When an O atom (neighbours Ga at 1.89 Å (which has 4 O), In at 2.09 Å (6 O), Zn at 2.18 Å (3 O), In at 2.18 Å (6 O); 2.99 Å from the defect) at interstitial H (charge -1; as H on metal; nearest metals Zn at 1.5 Å, Ga at 2.5 Å, Ga at 2.7 Å, In at 2.9 Å and Ga at 3.0 Å) in InGaZnO₄ (amorphous, quench rate = 3 K/ps) is calculated with r2SCAN (remark: such values missed their lab check; a learned potential made the glass; usually not the lowest form at this charge; includes a lasting rearrangement of the glass), the oxygen-17 quadrupolar coupling C_Q is 3.68 MHz and the asymmetry ηQ of the quadrupole coupling tensor is 0.51.